First-principles data

Crystal	Symmetry	Method	Remark	Adsorption energy of H less that of OH by RPBE [eV]
L12 HoAl₃	-	RPBE	+1.25 eV on another face	0.96
TaNb2B4	Immm	RPBE	+0.45 eV on another face	0.75
Ti₃Nb₂MoB₄	Amm2	RPBE	+1.02 eV and +1.10 eV on other faces	1.23
In₅Te	Cm	RPBE	+0.25 eV on another face	0.45